{"compound": "BiCaO6SrTa", "space_group": "R3, no. 146", "method": "r2SCAN meta-GGA", "net magnetization [μB/atom]": 0.00}
{"compound": "Bi2(SO4)3", "space_group": "R-3", "method": "r2SCAN meta-GGA", "net magnetization [μB/atom]": 0.00}
{"compound": "C5Hf4Zr", "space_group": "I4/m, no. 87", "method": "r2SCAN meta-GGA", "net magnetization [μB/atom]": 0.00}
{"compound": "F2Hf2O6W", "space_group": "Cmm2, no. 35", "method": "r2SCAN meta-GGA", "net magnetization [μB/atom]": 0.00}
{"compound": "YMnGe", "space_group": "P-62m", "method": "r2SCAN meta-GGA", "net magnetization [μB/atom]": 0.00}
{"compound": "Cd2Ni3Sn", "space_group": "P6/mmm, no. 191", "method": "r2SCAN meta-GGA", "net magnetization [μB/atom]": 0.00}
{"compound": "Mo2S14W", "space_group": "P312, no. 149", "method": "HSE06+D3", "net magnetization [μB/atom]": 0.00}
{"compound": "BrClTi", "space_group": "R3m, no. 160", "method": "HSE06+D3", "remark": "the magnetic order is undecided", "net magnetization [μB/atom]": 0.00}
{"compound": "NbVO2F6", "space_group": "Amm2", "method": "r2SCAN+rVV10", "net magnetization [μB/atom]": 0.00}
{"compound": "CrGd2O8Si", "space_group": "I-4, no. 82", "method": "r2SCAN meta-GGA", "net magnetization [μB/atom]": 0.00}
{"compound": "Al3B6KO18Sr4", "space_group": "R-3, no. 148", "method": "r2SCAN meta-GGA", "net magnetization [μB/atom]": 0.00}
{"compound": "Mn2W3N5", "space_group": "P-6m2", "method": "r2SCAN meta-GGA", "net magnetization [μB/atom]": 0.00}